Formula  Symmetry  Case  Functional  Remark  Result
hexagonal Ce1 In1 Zn1  No. 194  +0.75% (11-20) biaxial strain  HSEsol  doubtful: the cells may be in different spin or electronic states, so their differences needn't come from the stated change  density of states within about 0.2 eV of the Fermi level 0.443 states/eV per atom; spin polarisation near the Fermi level 2.17 %; largest spin moment on one atom 1.181 μB
orthorhombic O4 Sr3 Zn1  No. 38  -  DD-r²SCANH  -  theoretical smallest direct gap 4.461 eV; median energy of the optical transitions 10.75 eV
trigonal S5 Sn3 Te1  No. 157  -  LAK  doubtful: it includes the strain energy of another functional's geometry  formation energy -0.40 eV per atom
CdAl2Te4  P-42m  on the lattice of ZnAl2Te4  r²SCAN+rVV10  -  theoretical smallest direct gap 1.914 eV
rhombohedral Pb2 Sn1 Te4 Zn1  No. 166  -  hybrid DFT (HSE06)  -  theoretical band gap 0.00 eV
SnF4  C2/c  -  r²SCAN+rVV10  -  hole mass (harmonic mean over directions) 1.664 m_e
In7AlAs8  Pmmm  -  DFT (PBEsol)  -  density 6.710 g/cm³; mean distance to the nearest neighbour 2.776 Å; lattice constant a 3.875 Å; lattice constant b 5.642 Å; lattice constant c 16.18 Å; mean distance from the As site to its 8 nearest neighbours 3.067 Å
cubic Al1 Fe2 Hf1  No. 225  -1% uniaxial strain parallel to [110]  SevenNet-0 (machine-learned potential)  -  volume 13.6 Å³ per atom